Calculated properties

Q: What does RPBE//rev-vdW-DF2 give for BH2Cl_ads on molybdenum (110) (remark: the same calculation in rev-vdW-DF2 missed its lab check on binding energies)?
A: The harmonic free energy of adsorption at 10 Pa (200 °C) is -0.70 eV, the harmonic free energy of adsorption at 10 Pa (300 °C) is -0.44 eV and the harmonic free energy of adsorption at 10 Pa (400 °C) is -0.17 eV.

Q: What does r2SCAN+rVV10//rev-vdW-DF2 give for SiI2 adsorbed on Si-terminated C54-TiSi2(111) (remark: the same calculation in rev-vdW-DF2 missed its lab check on binding energies; some starts fell apart, so it may be short-lived)?
A: The harmonic free energy of adsorption at 10 Pa (200 °C) is -1.07 eV, the harmonic free energy of adsorption at 10 Pa (300 °C) is -0.80 eV and the harmonic free energy of adsorption at 10 Pa (400 °C) is -0.54 eV.

Task: estimate the r2SCAN+rVV10//rev-vdW-DF2 result for CH2CO adsorbed on Ir(211) (remark: the same calculation in rev-vdW-DF2 missed its lab check on binding energies).
Answer: harmonic free energy of adsorption at 10 Pa (200 °C) -1.18 eV, harmonic free energy of adsorption at 10 Pa (300 °C) -0.93 eV and harmonic free energy of adsorption at 10 Pa (400 °C) -0.68 eV

Q: What does RPBE//rev-vdW-DF2 give for AlH2F_ads on rhodium (111) (remark: the same calculation in rev-vdW-DF2 missed its lab check on binding energies; a bond is so stretched that an adsorbate may be little more than its pieces)?
A: The harmonic free energy of adsorption at 10 Pa (200 °C) is -1.74 eV, the harmonic free energy of adsorption at 10 Pa (300 °C) is -1.50 eV and the harmonic free energy of adsorption at 10 Pa (400 °C) is -1.26 eV.

Q: What does RPBE//rev-vdW-DF2 give for Si2H6 adsorbed on the (110) facet of tetragonal-phase MoSi2 terminated by molybdenum and silicon (remark: the same calculation in rev-vdW-DF2 missed its lab check on binding energies; an adsorbate has partly split)?
A: The harmonic free energy of adsorption at 10 Pa (200 °C) is 0.11 eV, the harmonic free energy of adsorption at 10 Pa (300 °C) is 0.37 eV and the harmonic free energy of adsorption at 10 Pa (400 °C) is 0.64 eV.

Q: What does r2SCAN+rVV10//rev-vdW-DF2 give for CH3_ads on ruthenium (0001) (remark: the same calculation in rev-vdW-DF2 missed its lab check on binding energies)?
A: The harmonic free energy of adsorption at 10 Pa (200 °C) is -1.25 eV, the harmonic free energy of adsorption at 10 Pa (300 °C) is -1.00 eV and the harmonic free energy of adsorption at 10 Pa (400 °C) is -0.76 eV.